Zn₄Rh₅V (#123) by DFT-r2SCAN -> plasma frequency ωp 4.58 eV, vF,rms 4.41 ×10⁵ m/s, figure of merit ρ0λ 11.1 ×10⁻¹⁶ Ω m², ħω_p,min 3.48 eV, ωp,max 5.04 eV, electrical resistivity times electron mean free path (ρ·λ) for transport along the best axis 9.16 ×10⁻¹⁶ Ω m²